DFT results

Calculations on a sheet of MgSnI4Br2 with PBE+D3 (remark: doubtful: it includes the strain energy of another functional's geometry) yield a ΔE_mix vs. isostructural 2D MgSnBr6 and 2D MgSnI6 of 1.664 meV atom⁻¹. Calculations on an isolated sheet of MgSnIBr5 with LDA (remark: doubtful: it includes the strain energy of another functional's geometry) yield a ΔE_mix vs. isostructural 2D MgSnBr6 and 2D MgSnI6 of 2.061 meV atom⁻¹.